Crystal, Space group, Functional, Result
Pt3B2, R-3c, r²SCAN, CIELAB lightness L* 75; a* 0.00; yellowness (b*) 0.00; CIELAB chroma C* 0.00
Sr2Ca2P2O, I4/mmm, r²SCAN, electron density-of-states effective mass 0.37 mₑ; effective density of states for electrons at room temperature 5.5e+18 cm^-3; spacing of the two lowest CBs 1.09 eV; hole eff. mass 0.63 mₑ; DOS effective mass m*_DOS (holes) 2.6 mₑ; 300 K effective density of valence-band states NV 1.1e+20 cm^-3
rhombohedral lithium indium tin bromide LiInSn2Br6, R3, r2SCAN+rVV10, ab-plane effective electron mass 0.69 mₑ; conduction-band effective mass along c 0.72 mₑ
tetragonal intermetallic TiNi2Rh, P4/mmm, r²SCAN, mean atomic volume 12.3 Å3/atom
monoclinic Cu2As4S3Cl2, P21/m, r2SCAN+rVV10, effective mass of electrons 1.40 mₑ
monoclinic strontium cerium bismuth oxide Sr2CeBiO6, P21/c, r²SCAN, formation energy -2.68 eV atom⁻¹
orthorhombic intermetallic Hf5Rh6Pd, Immm, r²SCAN, Hf 5d orbital occupancy per atom 2.8; centre of gravity of the occupied Hf 5d states with respect to the Fermi energy -3.38 eV; Rh 4d orbital occupancy per atom 8.3; centre of gravity of the occupied Rh 4d states with respect to the Fermi energy -3.27 eV; Pd 4d orbital occupancy per atom 9.2; centre of gravity of the occupied Pd 4d states with respect to the Fermi energy -3.35 eV
monoclinic terbium copper tin sulfide TbCuSnS3, P21/m, r²SCAN, formation energy -1.21 eV atom⁻¹
monoclinic actinium palladium oxide Ac5Pd2O12, C2/m, HSE06, max. abs. magnetic moment per O atom (within atomic spheres) 0.14 μ_B; max. abs. magnetic moment per Pd atom (within atomic spheres) 0.12 μ_B
rhombohedral strontium zinc niobium oxide Sr2ZnNbO6, R-3, r²SCAN, net magnetic moment μ 0.10 Bohr magnetons per atom
monoclinic barium strontium tin arsenide Ba2SrSn2As4, C2/m, r2SCAN+rVV10, imaginary part of the dielectric constant due to interband transitions at 3 eV 12; imaginary part of the dielectric constant due to interband transitions at 5 eV 9.0
monoclinic bismuth molybdenum oxide Bi3MoO7, C2, r2SCAN+U, formation energy -1.58 eV atom⁻¹